Calculated properties

[mBEEF] MgCd2Zn3Te6 in No. 156: average electron effective mass = 0.12 m_e
[TM] Zr2CuAl in I4/mmm: V/N = 18.0 Å3/atom
[DFT-r2SCAN] WC-type WN, +3.6% shear deformation between [1-100] and [11-20] (remark: without LO-TO splitting): ω_max(Γ) = 478 cm^-1
[DFT-HSE06] HfTi3O8 in C222: calculated band gap = 3.81 eV
[DFT-PBEsol] Al7P2As3Sb2 in No. 160: compression modulus = 68 GPa
[DFT-PBEsol] Ba2H2O2ClBr in No. 156: Voigt–Reuss–Hill shear modulus = 9.74 GPa, Young's modulus E in the Hill approximation = 26.53 GPa, second-order elastic constant C11 = 54.56 GPa, second-order elastic constant C12 = 27.02 GPa, second-order elastic constant C13 = 17.67 GPa
[DFT-r2SCAN] TiNbVN3 in Cm: V/N = 9.7 Å3/atom
[DFT-PBEsol] TiGeSi2O8 in No. 71 (remark: without LO-TO splitting): ω_max(Γ) = 880 cm^-1